Computed values

Ti2Ta2W2C3 (C2/m)
functional: PBEsol
formation energy: -0.6 eV/atom

AgSbSn (R-3m)
functional: LDA
formation energy: 0.1 eV/atom